GeSe3S [P-1] | r²SCAN+rVV10 | total magnetic moment per atom: 0.0 μB/atom
S6Sc2SrTi [P21/c] | r2SCAN meta-GGA | total magnetic moment per atom: 0.0 μB/atom
ZnCo3S4 [Pmn21] | r2SCAN meta-GGA | total magnetic moment per atom: 0.0 μB/atom
GaNi2Ta3 [C2/m] | r2SCAN meta-GGA (remark: the magnetic order is undecided) | total magnetic moment per atom: 0.1 μB/atom